- Ni₂Al₃ growth on the Al-terminated Ni₂Al₃(101̄1) surface by thermal ALD with sequential pulses of the TMEDA adduct of NiCl₂ and then AlH(CH₃)₂, doses: 10 Pa for 2 s then 100 Pa for 10 s, with 5 s purges, tmeda: tetramethylethylenediamine: a mean-field microkinetic model on RPBE//rev-vdW-DF2 (worse than guessing on published processes) (remark: this model missed its lab check; the precursor already loosens a ligand as it lands; the model has no sink for the precursor's carbon, so any that stays limits growth; the precursor may be bound too weakly, as this method favours another spin; the cycles deposit an excess of the co-reactant's metal, with solid C favoured; the co-reactant alone keeps depositing its own metal) net Al atom uptake per ALD cycle at 300 °C 3500 atoms/nm², net Ni atom uptake per ALD cycle at 300 °C 0.00 atoms/nm², net Al atom uptake per ALD cycle at 400 °C 8500 atoms/nm², net Ni atom uptake per ALD cycle at 400 °C 0.0073 atoms/nm²
- thermal ALD of ZrAl3 on Al-terminated D023-ZrAl3(110) from ZrI4, then AlCl3, then H2, doses: 10 Pa for 2 s then 100 Pa for 10 s then 100 Pa for 10 s, with 5 s purges: a mean-field microkinetic model on rev-vdW-DF2 (worse than guessing on published processes) (remark: this model missed its lab check; etching; that may be false, as this functional puts deposition too far uphill; the amount may depend on the film's assumed reach) net Al atom uptake per ALD cycle at 400 °C -11 atoms/nm², net Zr atom uptake per ALD cycle at 400 °C -3.8 atoms/nm²
- thermal ALD of NiAl on Al/Ni-terminated NiAl(110) from Ni(CO)4, then Al(C2H5)3, doses: 10 Pa for 2 s then 100 Pa for 10 s, with 5 s purges: a mean-field microkinetic model on rev-vdW-DF2 (worse than guessing on published processes) (remark: this model missed its lab check; growth from the precursor alone may be false; the model has no sink for the precursor's carbon, so any that stays limits growth; unlimited, CVD-like growth from an endless supply of gas, off the film's composition, with solid C favoured) net Al atom uptake per ALD cycle at 400 °C 87 atoms/nm², net Ni atom uptake per ALD cycle at 400 °C 2400 atoms/nm²
- thermal ALD of CuAl on Al/Cu-terminated η2-CuAl(001) (axes b < c < a) from [CuCl]3, then Al(CH3)3, doses: 10 Pa for 2 s then 100 Pa for 10 s, with 5 s purges: a mean-field microkinetic model on optB88-vdW//rev-vdW-DF2 (worse than guessing on published processes) (remark: this model missed its lab check; growth may be false or begin too cold, as the functionals may put it too far downhill; growth from the precursor alone may be false; saturation is unsure, as dense layers rebuild the surface; growth, off the film's composition, with solid C favoured; the co-reactant alone keeps depositing its own metal) net Al atom uptake per ALD cycle at 400 °C 3.0 atoms/nm², net Cu atom uptake per ALD cycle at 400 °C 0.25 atoms/nm²
- thermal ALD recipe for RuAl that alternates RuO₄ (first) and AlH₃(N(CH₃)₃) (second) on (110)-oriented, Al/Ru-terminated RuAl, doses: 10 Pa for 2 s then 100 Pa for 10 s, with 5 s purges: a mean-field microkinetic model on r²SCAN+rVV10//rev-vdW-DF2 (worse than guessing on published processes) (remark: this model missed its lab check; saturation is unsure, as dense layers rebuild the surface; the slab's lower magnetic state isn't used; the cycles deposit an excess of the co-reactant's metal, off the film's composition, with solid Al2O3 favoured; the amount may depend on the film's assumed reach; the co-reactant alone keeps depositing its own metal) net Al atom uptake per ALD cycle at 300 °C 1.1e+07 atoms/nm², net Ru atom uptake per ALD cycle at 300 °C 3.9 atoms/nm²
- thermal ALD of TiAl on Al-terminated γ-TiAl(110) from Ti(N(CH3)2)4, then Al(CH3)3, doses: 10 Pa for 2 s then 100 Pa for 10 s, with 5 s purges: a mean-field microkinetic model on r²SCAN+rVV10//rev-vdW-DF2 (worse than guessing on published processes) (remark: this model missed its lab check; the model has no sink for the precursor's carbon, so any that stays limits growth; saturation is unsure, as dense layers rebuild the surface; the slab's lower magnetic state isn't used; the cycles deposit an excess of the co-reactant's metal, with solid AlN favoured; the co-reactant alone keeps depositing its own metal) net Al atom uptake per ALD cycle at 400 °C 6.8 atoms/nm²